Computed values

r²SCAN gives interstitial Pt in amorphous Al2O3 (total charge 0, sample mean over the set of cells) (remark: a learned potential made the glass) a Bader charge of Pt (at the transition state of migration) of -0.49 e, a net spin moment (at the transition state of migration) of 0.0 μB, a distance from Pt to its nearest atom (at the transition state of migration) of 2.04 Å and a strain energy of the glass (at the transition state of migration) of 3.50 eV.
r2SCAN on r2SCAN+rVV10 geometries gives a Pt atom (in C3H9Pt; bonded to 3 C, and to 4 Al of the surface) of reacted Pt(MeCp)Me3 (split into C3H9Pt (on Al) and C6H7 (on Al)) on Al(111) (clean surface) (areal coverage of 0.91 per square nanometer) (remark: other products may be lower) a Bader charge of Pt (ground state) of -1.54 e, a Bader charge of Pt (with the core hole, counting its charge) of -1.34 e and an adsorbate's gain of Bader electrons with the core hole (which overstates the charge transfer) of 0.69.
r²SCAN gives Pt diffusing by the vacancy mechanism in trigonal Ta2C (P-3m1) (Ta-site substitutional–vacancy pair, vacancy also on the Ta site) a Bader charge of Pt (in the lowest state) of -1.10 e, a magnetic moment of Pt (in the lowest state) of 0 μB, a relaxation volume (in the lowest state) of -7.1 Å³ and a shortest Pt-C distance (in the lowest state) of 2.24 Å.
r²SCAN gives an extra Pt atom in amorphous Mo2C (relaxed from the largest voids, mean over sites) (remark: a learned potential made the glass) a Bader charge of Pt (at the easiest hop's saddle) of -0.97 e, a Bader volume of Pt (at the easiest hop's saddle) of 19.4 Å³, a magnetic moment of Pt (at the easiest hop's saddle) of 0 μB and a distance from Pt to its nearest atom (at the easiest hop's saddle) of 2.37 Å.